Simulation summary

Crystal & Symmetry & System & Functional & Remark & Density of states within about 0.2 eV of the Fermi level [states/eV per atom] \\
\hline
CuY5Te4 & I4/m & (110) surface, 13.4 Å thin film & DFT (r2SCAN) & doubtful: the average over energy may be far from the value at the Fermi level itself, and can even change the other way & 0.427 \\
YLa2Mg & C2/m & (100) surface, 7.8 Å thin film & HISS & - & 1.123 \\